Calculated properties

1. Mo6Cr7 (R-3m): LDA (remark: doubtful: it includes the strain energy of another functional's geometry) formation energy per atom 0.12 eV atom⁻¹
2. lithium gallium fluoride LiGaF4 (P-43m, no. 215): rSCAN formation energy per atom -2.91 eV atom⁻¹
3. vanadium niobium nitride V4Nb2N3 (C2/m, no. 12): PBE formation energy per atom -0.93 eV atom⁻¹
4. indium tungsten arsenide InWAs3 (R-3c, no. 167): PBE (remark: doubtful: it includes the strain energy of another functional's geometry) formation energy per atom 0.23 eV atom⁻¹
5. scandium aluminum oxide ScAlO3 (R3c, no. 161): RPBE formation energy per atom -3.10 eV atom⁻¹
6. tin magnesium oxide SnMgO2 (Pm, no. 6): MACE-MPA-0 (machine-learned potential) formation energy per atom -1.94 eV atom⁻¹
7. O4 S1 Se1 Zn6 (P-3m1, no. 164): SevenNet-0 (machine-learned potential) formation energy per atom -0.94 eV atom⁻¹
8. C1 Hf3 N2 (C2/m, no. 12): PET-OMAD-S (machine-learned potential) formation energy per atom -1.70 eV atom⁻¹
9. Pb2TiSnO6 (P4/mmm): PW91 (remark: doubtful: it includes the strain energy of another functional's geometry) formation energy per atom -1.82 eV atom⁻¹
10. I1 P1 Pd8 (P-4, no. 81): PBE formation energy per atom -0.17 eV atom⁻¹
11. K2TaNbO6 (Fm-3m): MACE-MPA-0 (machine-learned potential) formation energy per atom -2.71 eV atom⁻¹
12. hafnium tantalum carbide Hf4TaC5 (I4/mmm, no. 139): PBEsol formation energy per atom -0.97 eV atom⁻¹
13. Pt2Cu intermetallic (I4/mmm, no. 139): PBEsol (remark: doubtful: it includes the strain energy of another functional's geometry) formation energy per atom -0.07 eV atom⁻¹
14. Ca1 Mo1 O2 S1 (P4/mmm, no. 123): PBE (remark: doubtful: it includes the strain energy of another functional's geometry) formation energy per atom -1.79 eV atom⁻¹
15. Mo2 S3 Se1 (Pmn2_1, no. 31): r²SCAN+rVV10 (remark: doubtful: it includes the strain energy of another functional's geometry) formation energy per atom -0.97 eV atom⁻¹
16. lanthanum ruthenium bismuth oxide LaRu2BiO6 (R32, no. 155): PBE (remark: doubtful: it includes the strain energy of another functional's geometry) formation energy per atom -1.63 eV atom⁻¹
17. AuCuGa4 (Pmn21): PBE+D4 (remark: doubtful: it includes the strain energy of another functional's geometry) formation energy per atom -0.12 eV atom⁻¹
18. fluorite-type SnO2 (Fm-3m, no. 225): MACE-MPA-0 (machine-learned potential) formation energy per atom -1.61 eV atom⁻¹ [measured: SnO2 (tetragonal, P42/mnm): formation enthalpy = -580.7 kJ/mol, or -2.006 eV/atom (298 K)]
19. TiNbRu2 intermetallic (P4/mmm, no. 123): PBE formation energy per atom -0.48 eV atom⁻¹
20. B1 LaS: WC formation energy per atom -2.24 eV atom⁻¹ [measured: formation enthalpy = -456 kJ/mol (298 K)]
21. titanium tantalum niobium nitride TiTa2Nb3N6 (P3m1, no. 156): r²SCAN formation energy per atom -1.41 eV atom⁻¹
22. La12Co6Pb intermetallic (Im-3, no. 204): PBE formation energy per atom -0.19 eV atom⁻¹
23. magnesium iron phosphide Mg6Fe16P7 (Fm-3m, no. 225): PBE formation energy per atom -0.30 eV atom⁻¹
24. C1 O6 Si2 (C222, no. 21): PBE formation energy per atom -2.08 eV atom⁻¹
25. indium niobium sulfide InNbS4 (R-3m, no. 166): LAK (remark: doubtful: it includes the strain energy of another functional's geometry) formation energy per atom -0.64 eV atom⁻¹
26. Bi1 I2 Sb1 Se2 (Pmn2_1, no. 31): PET-OMat-S+D3(BJ) (machine-learned potential) formation energy per atom -0.53 eV atom⁻¹
27. Cu1 O6 Sb1 Sr2 (Fm-3m, no. 225): SCAN (remark: doubtful: it includes the strain energy of another functional's geometry) formation energy per atom -2.10 eV atom⁻¹
28. niobium sulfide NbS2, 2D slab: PBEsol formation energy per atom -1.15 eV atom⁻¹
29. Al2 In4 N3 Sb3 (Cm, no. 8): LDA formation energy per atom -0.19 eV atom⁻¹
30. CrNi4Tl intermetallic (P3m1, no. 156): PBE formation energy per atom 0.20 eV atom⁻¹
31. lead carbide Pb6C5 (C2/m, no. 12): vdW-DF-cx (remark: doubtful: it includes the strain energy of another functional's geometry) formation energy per atom 1.53 eV atom⁻¹
32. cobalt nickel antimonide Co3Ni3Sb2 (P4mm, no. 99): SCAN (remark: doubtful: it includes the strain energy of another functional's geometry) formation energy per atom 0.04 eV atom⁻¹